compound & symmetry & functional & density [g/cm³] & mean distance to the nearest neighbour [Å] & lattice constant a [Å] & lattice constant c [Å] & mean distance from the V site to its first shell of neighbours [Å] \\
\hline
PdV8 & #139 & r²SCAN & 7.089 & 2.547 & 8.890 & 3.046 & 2.691 \\